Calculated properties

Q: What does a mean-field microkinetic model on RPBE//rev-vdW-DF2 (worse than guessing on published processes) give for the Ni(iPr-amd)2/purge/Al(CH3)3/purge thermal ALD process for NiAl on NiAl(100) (Al termination) (doses: 10 Pa for 2 s then 100 Pa for 10 s, with 5 s purges, iPr-amd: N,N'-diisopropylacetamidinate) (remark: this model missed its lab check; the model has no sink for the precursor's carbon, so any that stays limits growth; no growth of NiAl, with solid C favoured; that may be false, as this functional puts deposition too far uphill)?
A: The net growth per cycle of aluminum at a deposition temperature of 200 °C is 0.0063 atoms/nm² and the net growth per cycle of nickel at a deposition temperature of 200 °C is 0.00 atoms/nm².

Task: estimate the ωB97M-V//r²SCAN+rVV10 result for the reaction N-H* + HfBr4 → N-HfBr3* + HBr (first ligand exchange) on β-Si3N4(0001) substrate with reactive-site densities of 6.0 NH2/nm² and 6.0 NH/nm² (1.50 nm² simulation cell) (remark: r2SCAN+rVV10 missed its lab check on barriers; a lower path may exist; the path ends above the lowest product, and the step's own rise may be far lower).
Answer: overall energy barrier including desorption (largest rise from any state to a later one) 1.03 eV

Q: What does LAK on r²SCAN geometries give for an O atom (bonded to 1 In and 3 Zn; 3.29 Å from the defect) at an O vacancy holding one H (charge -1; as H on metal; the missing O was bonded to 2 In and 2 Zn; nearest metals Zn at 1.8 Å, Zn at 1.9 Å, In at 2.1 Å, In at 2.6 Å and Zn at 3.7 Å) in a-InGaZnO (In:Ga:Zn = 3:1:1) (remark: such values missed their lab check; a learned potential made the glass; it may ionize in a larger cell; metals trap two of the electrons, and in HSE06 such forms are almost never as stable as charge +1)?
A: The nuclear quadrupole coupling constant C_Q of ¹⁷O is 1.08 MHz.

Q: What does HISS give for a C dangling bond (backed by three Si) with added H near the interface of nitrided SiO2 on 4H-SiC(11-20) (distance 0.8 Å from interface 1 into 4H-SiC) (remark: one site in one model; a lower structure may be missing; the same calculation in HSE06 missed its lab check)?
A: The passivation energy (negative if exothermic) relative to molecular H2, for E_F at the 4H-SiC mid-gap is -2.25 eV.